Na2HgSe2 (space group I4/mmm, #139)
functional: r2SCAN+D3(BJ)
E_form: -0.9 eV atom⁻¹

TaAsS (space group P2_1/c, #14)
functional: hybrid DFT (HSE06)
E_form: -0.6 eV atom⁻¹